Simulation summary

When NaAgBaSe2 (No. 67) is calculated with LDA (remark: doubtful), the orientationally averaged effective hole mass (harmonic average) is 0.616 m_0.
We ran TASK on COSe (No. 160) (remark: doubtful) and found that its orientationally averaged effective hole mass (harmonic average) is 3.419 m_0.
We ran WC on BaZnO2 (P3121) (+2% uniaxial strain along [0001], other dimensions held) and found that its orientationally averaged effective hole mass (harmonic average) is 2.120 m_0.
We ran TM on SnSc2MgN4 (No. 25) and found that its orientationally averaged effective hole mass (harmonic average) is 0.283 m_0.